Compound, Space group, Functional, Energy of mixing from HfSi2N4 and PbSi2N4 in the R3m structure [meV/atom]
rhombohedral PbHfSi4N8, "R3m, No. 160", DFT-PBEsol, 47.73